When Li2TaNbO6 in I4mm, tetragonal (-0.75% biaxial strain parallel to (001)) is calculated with GGA-PBEsol, the energy relative to the unstrained cell is 1.218 meV/atom and the mean in-plane stress, positive in tension is -2.070 GPa.
We ran PET-OMat-S (machine-learned potential) on beta-FeB in Pnma (+2% biaxial strain in the (001) plane, other dimensions held) and found that its energy relative to the unstrained cell is 10.61 meV/atom and its mean in-plane stress, positive in tension is 10.09 GPa.
When zinc blende BP (-4.5% biaxial strain parallel to (111), zero out-of-plane strain) is calculated with GFN1-xTB (tight binding), the energy relative to the unstrained cell is 73.18 meV/atom and the mean in-plane stress, positive in tension is -24.11 GPa.
We ran GGA-PBEsol on Sn2GeSi5 in Cm, monoclinic (-2% strain applied along the [100] axis) and found that its energy relative to the unstrained cell is 3.118 meV/atom and its uniaxial stress, positive in tension is -2.078 GPa.
We ran GGA-PBE on AgCd2AlS4 in Pmn2_1, orthorhombic (+3% biaxial strain parallel to (001), zero out-of-plane strain) (remark: doubtful: it includes the strain energy of another functional's geometry) and found that its energy relative to the unstrained cell is -14.44 meV/atom.
We ran MACE-MPA-0 (machine-learned potential) on SrTiO3 in P4mm, tetragonal (+1.6% biaxial strain parallel to (001)) (remark: doubtful: the cell's symmetry or starting geometry may have kept it from a lower structure) and found that its energy relative to the unstrained cell is 6.221 meV/atom and its mean in-plane stress, positive in tension is 4.495 GPa.
We ran SevenNet-l3i5 (machine-learned potential) on CoCu in P-6m2 (-2.4% biaxial strain in the (11-20) plane) and found that its energy relative to the unstrained cell is 12.22 meV/atom and its mean in-plane stress, positive in tension is -6.651 GPa.
When TaAl in P4/mmm, tetragonal (+1% strain applied along the [001] axis) is calculated with GGA-PBEsol, the energy relative to the unstrained cell is 0.823 meV/atom and the uniaxial stress, positive in tension is 1.875 GPa.
We ran PET-OMAD-S (machine-learned potential) on Ti3Nb3Al2C4 in P-3m1, trigonal (+2% biaxial strain parallel to (0001), zero out-of-plane strain) and found that its energy relative to the unstrained cell is 12.32 meV/atom and its mean in-plane stress, positive in tension is 7.360 GPa.
When Ag2CuSn in Pm (+3.6% uniaxial strain along [010]) is calculated with GGA-PBE (remark: doubtful), the energy relative to the unstrained cell is 3.533 meV/atom.
We ran PBEsol+D3(BJ) on HgZnS2 in Cm, monoclinic (+0.75% biaxial strain parallel to (010)) and found that its energy relative to the unstrained cell is 0.682 meV/atom and its mean in-plane stress, positive in tension is 0.691 GPa.
When Hf3ZrO8 in P-42m, tetragonal (+2.4% biaxial strain parallel to (001), zero out-of-plane strain) is calculated with CHGNet 0.3.0 (machine-learned potential), the energy relative to the unstrained cell is 22.29 meV/atom and the mean in-plane stress, positive in tension is 12.07 GPa.
When Zr2Nb3C2N3 in Cm, monoclinic (+3% strain applied along the [100] axis) is calculated with PET-OMAD-S (machine-learned potential), the energy relative to the unstrained cell is 8.977 meV/atom and the uniaxial stress, positive in tension is 8.511 GPa.
When Ga2AlP2As in P3m1, trigonal (under uniaxial strain of +2% in the [1-100] direction, other dimensions fixed) is calculated with GGA-PBE, the energy relative to the unstrained cell is 3.621 meV/atom and the uniaxial stress, positive in tension is 2.689 GPa.
When Cs2Sn4Cl5Br5 in Cm, monoclinic (+1.2% strain applied along the [100] axis) is calculated with GGA-PBE, the energy relative to the unstrained cell is 0.030 meV/atom and the uniaxial stress, positive in tension is 0.135 GPa.
When WMoS3Se in P3m1, trigonal (-3.6% strain applied along the [0001] axis) is calculated with PBE+D3(BJ), the energy relative to the unstrained cell is 6.252 meV/atom and the uniaxial stress, positive in tension is -3.240 GPa.